Computed values

Crystal	Symmetry	System	Theory	Computed band gap Eg [eV]
GaTe	-	sheet, +2% biaxial strain in its plane	DFT-PBE	1.31
rhombohedral Sc₃InN₄	R3̄m, no. 166	-	LAK	1.27